At the r2SCAN+rVV10//rev-vdW-DF2 level, MoH2(cyclo[CCHCHCHCH])Cp adsorbed on Mo/Si-terminated tetragonal MoSi2(110) (remark: the same calculation in rev-vdW-DF2 missed its lab check; an adsorbate's ring lies on the surface, and has nearly left its metal) shows a formation energy (against Mo(s), CH4(g) and H2(g)) of 9.78 eV.